Crystal	Space group	Case	Functional	γ_surf [J/m2]
SnPO₄F(011) slab	C2/c, #15	-	r2SCAN	1.07
Al₃BC₃(11-20) slab	R3c, #161	-	r2SCAN	1.69
Co₄P₃S(011) slab	Pm, #6	-	r2SCAN+rVV10	1.15
PdMg₂Li(210) slab	Fm-3m, #225	-	r2SCAN	1.03
Al₃CuLa₂(10-11) slab	P6/mmm, #191	-	r2SCAN	1.06
MgCu₁₄O₁₆(100) slab	P-1, #2	-	r2SCAN+U+rVV10	1.27
Y2Mn3Al9	Cmcm	(023) surface	r2SCAN	1.54
SnPbK₂IBrCl₄(1-10) slab	P-1, #2	-	r2SCAN+rVV10	0.23
Ga₃₁SbAs₈P₂₄(11-20) slab	R3m, #160	-	r2SCAN	0.73
Bi₄Na₅S₉(310) slab	I4/mmm, #139	-	r2SCAN+rVV10	0.43
chalcopyrite In₀.₅Ga₀.₅As(116) slab	-	-	r2SCAN	0.78
TaGaBa₂O₆(11-20) slab	P-3m1, #164	-	r2SCAN	1.06
SrCaSiO4	P21/c	(103) surface	r2SCAN	0.95
Bi₂C₃N₆(11-23) slab	R-3c, #167	-	r2SCAN	0.27
Pt₁₁Ni₁₃(110) slab	I4/mmm, #139	-	r2SCAN	2.27
Ti₃Zn₂O₈(100) slab	P-1, #2	-	r2SCAN	1.10